Crystal	Symmetry	Case	Method	Result
tantalum titanium vanadium nitride Ta₃TiVN₅	P3m1	-	LDA	near-Fermi-level density of states (DOS, window half-width ≈ 0.2 eV) 0.306 states/eV per atom
lead germanide PbGe₃	P4̄m2	constrained to the SnGe₃ lattice	WC	near-Fermi-level density of states (DOS, window half-width ≈ 0.2 eV) 0.095 states/eV per atom
body-centered cubic niobium	-	(001) in-plane biaxial strain of -2%	HSE06	near-Fermi-level density of states (DOS, window half-width ≈ 0.2 eV) 1.229 states/eV per atom; ⟨v_F⟩ 6.773 10⁵ m/s
Mg3RhGa2	Immm	-2% uniaxial strain along [100]	optB86b-vdW	near-Fermi-level density of states (DOS, window half-width ≈ 0.2 eV) 0.466 states/eV per atom
indium palladium arsenide InPd₅As	P4/mmm	-	r2SCAN	near-Fermi-level density of states (DOS, window half-width ≈ 0.2 eV) 0.158 states/eV per atom
intermetallic Hf₂TaRu	P4/mmm	-	rSCAN	near-Fermi-level density of states (DOS, window half-width ≈ 0.2 eV) 0.841 states/eV per atom; ⟨v_F⟩ 4.456 10⁵ m/s
yttrium indium nitride Y₃InN	Pm3̄m	constrained to the Sc₃InN lattice	rMS-RPBEl	near-Fermi-level density of states (DOS, window half-width ≈ 0.2 eV) 0.296 states/eV per atom
intermetallic TiAl₄	R3̄m	-	PBEsol	near-Fermi-level density of states (DOS, window half-width ≈ 0.2 eV) 0.565 states/eV per atom; polarization-averaged intraband plasma energy 5.878 eV; ω_p (basal plane) 6.812 eV; bare c-axis plasma frequency ω_p,c 3.296 eV; mean ρ_0 × λ over crystal directions 10.09 10⁻¹⁶ Ω m²; (ρλ)_ab 7.839 10⁻¹⁶ Ω m²